Calculated properties

According to GGA-PBEsol, the band of the antisymmetric deformation of SiH3 bonded to Si (2 modes per cell) at the reacting site before the step Si2H5* → SiH* + SiH4(g) (at two bonded surface atoms (Si-Si2H5 and Si-H)) on Si(110) surface with all other sites capped by H (1.3 nm² surface cell) has an intensity-weighted band center in the harmonic approximation of 890 cm⁻¹.
At the rev-vdW-DF2 level, the band of the rock of CH3 bonded to C (2 modes per cell) at the reacting site after the step O-H* + Ru(EtCp)(dmpd) → O-Ru(EtCp)* + Hdmpd (dmpd = 2,4-dimethylpentadienyl) on α-cristobalite SiO2(101) with 4.9 single silanols per nm² (1.6 nm² cell) (remark: such values missed their lab check in r2SCAN+rVV10; the product may have lower forms) shows an intensity-weighted band center in the harmonic approximation of 1048 cm⁻¹.